| formula | symmetry | system | theory | remark | computed lowest direct band-gap energy E_dir [eV] |
|---|---|---|---|---|---|
| CdSnS2 | P-6m2 | - | rev-vdW-DF2 | - | 0.410 |
| ordered SnS₁.₅Se₀.₅ | - | nanosheet, uniaxial strain εxx = +1.5%, x ∥ shortest lattice vector | DFT-HSE06 | - | 1.801 |
| Ge₁₁Si | P3m1, trigonal | - | DFT-HSE06 | doubtful: the step to a band edge, which was taken from another method's bands, may not hold here | 0.190 |
| SiCO₄ | Cmmm, orthorhombic | - | PBE+D3(BJ) | - | 2.521 |